* tetragonal ordered Hf0.5Zr1.5Cu in P4mm: r2SCAN meta-GGA unscreened plasma energy of the conduction electrons 3.56 eV, minimum unscreened plasma energy over polarizations 3.00 eV, lowest-energy plasmon 15.77 eV, quasi-static Q_LSPR (−ε1/ε2) at 633 nm 0.01, solar energy absorption of an opaque layer 40 %, visible light transmittance of a 10 nm film 20 %
* triclinic AuIBr in P-1: r2SCAN+rVV10 unscreened plasma energy of the conduction electrons 2.87 eV, minimum unscreened plasma energy over polarizations 0.28 eV, lowest-energy plasmon 1.49 eV, optical transparency window width ΔE above the plasmon 0.00 eV, solar energy absorption of an opaque layer 68 %, visible light transmittance of a 10 nm film 63 %
* orthorhombic GaZn2AuCa in Imm2: r2SCAN meta-GGA unscreened plasma energy of the conduction electrons 6.50 eV, minimum unscreened plasma energy over polarizations 6.02 eV, lowest-energy plasmon 11.79 eV, quasi-static Q_LSPR (−ε1/ε2) at 633 nm 1.0, solar energy absorption of an opaque layer 27 %, visible light transmittance of a 10 nm film 28 %
* TaPt3 in P63/mmc: r2SCAN meta-GGA unscreened plasma energy of the conduction electrons 3.49 eV, minimum unscreened plasma energy over polarizations 3.38 eV, lowest-energy plasmon 14.01 eV, solar energy absorption of an opaque layer 45 %, visible light transmittance of a 10 nm film 18 %, energy width ΔE of the hyperbolic window 0.00 eV